First-principles data

Calculations on monoclinic Ag1 Ca1 Te2 in No. 14 with r2SCAN yield a total magnetic moment per atom of 0.0 μ_B/atom. Calculations on triclinic Sb2 Se7 Si1 in No. 1 with r2SCAN+rVV10 yield a D_calc of 4.75 g/cc, an energy relative to competing phases of 30 meV atom⁻¹ and a cohesive energy (E_coh) of 3.20 eV atom⁻¹. Calculations on Ba3Mn2Ni4As6 in I4/mmm with r2SCAN yield an atomic volume of 21 A^3/atom. Calculations on monoclinic Al1 B2 O6 Y1 in No. 15 with r2SCAN0 yield a calculated energy band gap of 9.1 eV. Calculations on cristobalite-type boron arsenate in No. 82 with AFQMC on cohesion (with the RPA's size correction) yield an auxiliary-field QMC cohesive energy E_coh of 5.24 eV atom⁻¹ and a relative correlation contribution to the cohesive energy of 40 %. Calculations on trigonal Co3 Pd9 Sc1 Ti3 in No. 164 (double counting: fixed, bands: pbesol, kelvin: 600) with PBEsol+DMFT at 600 K with a fixed double counting yield a magnetic-ion contribution to the states at the poorer edge of the DMFT gap (0 if there is no gap or a wide band sets it) of 0.00 %. With r2SCAN, we obtain for trigonal Al1 Br2 I1(0001) in No. 151 (remark: perhaps lowered by a distortion) a surface formation energy of 0.0 J m⁻². With r2SCAN, we obtain for tetragonal vanadium diantimonide in No. 140 (no spin) a D_calc of 8.13 g/cc, a cohesive energy (E_coh) of 3.31 eV atom⁻¹ and a DOS at EF of 0.752 per eV per atom. Calculations on rhombohedral C2 Er2 Lu1 in No. 166 with r2SCAN yield a ΔEf of -0.5 eV atom⁻¹. Calculations on monoclinic K5 Te12 Ti6(13-3) in No. 8 with r2SCAN+rVV10 yield a surface formation energy of 0.4 J m⁻². With r2SCAN, we obtain for monoclinic La1 N3 Sc2 in No. 12 a ΔEf of -1.9 eV atom⁻¹. With r2SCAN+rVV10, we obtain for triclinic C40 F37 In23 in No. 1 a bulk modulus B of 64 GPa.